Calculated properties

cubic BAs (F-43m), Sn on As's site, charge -1
functional: HSE06
d_Sn–B (4 nearest B): 2.19 Å
force constant k of the Sn–B stretch (4 nearest B atoms): 10.0 eV/Å²